First-principles data

the cubic LaPb3(110)/tetragonal Ba2ZnN2(001) interface was studied in r2SCAN+rVV10 (remark: this method failed a lab check: work of separation), where its ideal work of separation (W_sep) equals 0.99 J m-2.
Within HSE06+SOC, the GaSb0.0625As0.9375/Zn0.25Cd0.75S0.8125Se0.1875 heterojunction, (110) orientation, at the in-plane lattice constant of Ge (remark: this method failed a lab check: barrier for electrons) is found to have a conduction band lineup (Zn0.25Cd0.75S0.8125Se0.1875 measured from GaSb0.0625As0.9375) of -0.404 eV.
a tetragonal titanium aluminide (110)/tetragonal cadmium tin arsenide (100) stack was studied in r2SCAN+rVV10 with HSE06 band edges (remark: this method failed a lab check: a barrier's change between two metals on one substrate), where its n-type barrier height equals -0.32 eV and its p-type barrier height equals 0.51 eV.
Within DFT (r2SCAN), a film of tantalum monoboride on diamond(100) is found to have an interface energy of 4.60 J m-2.
Within HSE06+SOC, the Ga0.875In0.125N/Ga0.9375Al0.0625N heterojunction, (0001) orientation, at the in-plane lattice constant of GaN (remark: this method failed a lab check: barrier for holes) is found to have a valence band lineup (Ga0.875In0.125N measured from Ga0.9375Al0.0625N) of 0.191 eV.
the 1L platinum ditelluride/molybdenum(110) interface was studied in r2SCAN+rVV10, where its energy per unit area to separate the interface into unrelaxed slabs equals 1.990 J m-2, its interlayer distance equals 2.493 angstrom, its contact work function equals 4.772 eV and its vacuum level (VL) shift due to the added sheet equals -0.091 eV.
Pm-3m Cu3Au(100) on P3121 Se(10-10) was studied in r2SCAN+rVV10, where its shortest interatomic distance across the interface equals 2.32 angstrom and its interface dipole Δ equals -0.32 eV.
the 1L zirconium nitride chloride/1T-TaSe2 interface was studied in r2SCAN+rVV10 with HSE06 band edges (remark: this method failed a lab check: a barrier's change between two contacts, against spectra), where its n-type barrier height equals 0.421 eV and its p-type barrier height equals 2.46 eV.